Simulation summary

YMoSe3 (P3m1), -1.5% uniaxial strain along [11-20] | PBE+D3(BJ) | net magnetic moment μ: 0.24 μB/atom
FeReO4 (No. 12) | PBE+U | net magnetic moment μ: 0.67 μB/atom
VCrCl6, two-dimensional structure, both in-plane lattice constants changed by +1.5% | PBEsol | net magnetic moment μ: 0.62 μB/atom
CsVBr3 (No. 194), (10-10) plane strained biaxially by +4.5%, remaining dimensions unchanged | PBE (remark: not the ground state) | net magnetic moment μ: 0.60 μB/atom
ScFe7O12 (No. 8) | r2SCAN | net magnetic moment μ: 0.25 μB/atom
CoGe (R-3m) | PBEsol | net magnetic moment μ: 0.08 μB/atom
Ru3Co4Ni (No. 38) | rSCAN | net magnetic moment μ: 0.93 μB/atom
CuNi2O3 (No. 12) | PBE | net magnetic moment μ: 0.06 μB/atom
Mn (No. 229), at p = 6 GPa | SCAN (remark: doubtful) | net magnetic moment μ: 0.87 μB/atom
VFe2Sn (No. 139), biaxially strained by +0.5% in the (100) plane | PBE | net magnetic moment μ: 0.00 μB/atom
Ba2Ni3P4 (Ibam) | PBE | net magnetic moment μ: 0.00 μB/atom
MgCd2CoO4 (No. 8) | optB88-vdW | net magnetic moment μ: 0.00 μB/atom